LaAlWO6 (lanthanum aluminum tungsten oxide) (P312, No. 149); r²SCAN; electron effective mass 1.27 electron masses
Ga2Al5P4Bi3 (R3m, No. 160); r2SCAN+D3(BJ); density of states within about 0.4 eV of the Fermi level 0.082 states/eV per atom
RhLi2Ga intermetallic (P4/mmm, No. 123); PBEsol; lowest optical phonon at the zone centre (negative if imaginary) 149.4 cm⁻¹
TiNb2 (I4/mmm); r²SCAN; volume 17.7 Å³ per atom
CsAu2RhCl6 (cesium gold rhodium chloride) (R-3, No. 148); MACE-MPA-0 (machine-learned potential) (remark: without LO-TO splitting); highest zone-center phonon 290 cm⁻¹
Cd2Sn3O8 (cadmium tin oxide) (C2/m, No. 12), at 6 GPa; r2SCAN0; volume 12.7 Å³ per atom
Pb5S2Se3 (R-3m); r2SCAN+SOC (remark: doubtful: the gap is so narrow that the bands may be crossed or inverted); theoretical band gap 0.13 eV
Hf5Zr3O4 (Cm); HSE06; volume 15.5 Å³ per atom
GaAs (gallium arsenide) (P63/mmc, No. 194); LDA (remark: doubtful); mean Fermi velocity 8.914 10⁵ m/s
Zr2N2Se (P-3m1, No. 164); PET-OMat-S (machine-learned potential); volume 15.5 Å³ per atom
Sr2CuIn3 intermetallic (Cm, No. 8); r²SCAN; density 5.879 g/cm³; mean distance to the nearest neighbour 2.975 Å; lattice constant a 11.56 Å; lattice constant b 4.870 Å; lattice constant c 7.964 Å; β of the conventional cell 132.7 °
La2AlCd (P4/mmm), on the lattice of La2InCd; r2SCAN+D4; density of states within about 0.2 eV of the Fermi level 0.690 states/eV per atom; mean Fermi velocity 3.066 10⁵ m/s
KAg3HfSe4 (P-43m); r²SCAN; density 5.228 g/cm³; mean distance to the nearest neighbour 2.649 Å; lattice constant a 6.481 Å; mean distance from the Hf site to its 4 nearest neighbours 2.514 Å
Cd3Hg2Se5 (I-4m2), -2% uniaxial strain along [100]; PBEsol; lowest optical phonon at the zone centre (negative if imaginary) 19.48 cm⁻¹
HfTiO4 (hafnium titanium oxide) (P2/c, No. 13); r²SCAN; mean distance from the Ti site to its 6 nearest neighbours 1.972 Å
CaAg2SiSeS3 (P1, No. 1); PBEsol (remark: doubtful: the gap is so narrow that the bands may be inverted); electron effective mass 0.24 electron masses
MgCd2Bi2 intermetallic (P-3m1, No. 164); PBEsol; volume 27.8 Å³ per atom
Pt3Pd intermetallic (I4/mmm, No. 139); PET-OMAD-S (machine-learned potential); volume 14.8 Å³ per atom
MgAl2GeN4 (I-42m), +3% biaxial strain in the (100) plane; r²SCAN; lattice constant c 8.982 Å; density 3.797 g/cm³; mean distance to the nearest neighbour 1.916 Å; shortest distance from N to its first shell of neighbours 1.887 Å; longest distance from N to its first shell of neighbours 2.072 Å; strain normal to the (100) plane -3.322 %
LiZrPtGa intermetallic (F-43m, No. 216); PBEsol; static dielectric constant 24.9
W5Al intermetallic (Cmmm, No. 65); HSE06 (remark: doubtful: it includes the strain energy of another functional's geometry); formation energy 0.07 eV per atom
Ta4V3 (P6/mmm); PET-OMAD-S (machine-learned potential); bulk modulus 178 GPa
BaRuP (P4/nmm); r²SCAN; lowest optical phonon at the zone centre (negative if imaginary) 60.16 cm⁻¹
Mg3Mn2FePt6 (Cmmm); MACE-MPA-0 (machine-learned potential) (remark: not the ground state); formation energy -0.59 eV per atom